Computed values

monoclinic HfO2 (space group P21/c), Hg on Hf's site, in its lowest form at each charge by DD-r²SCAN (remark: not checked against measurements) → defect relaxation volume in charge state -1 at EF = E_VBM 8.8 Å^3, relaxation volume of the defect with charge -1, electron chemical potential at the CBM 7.5 Å^3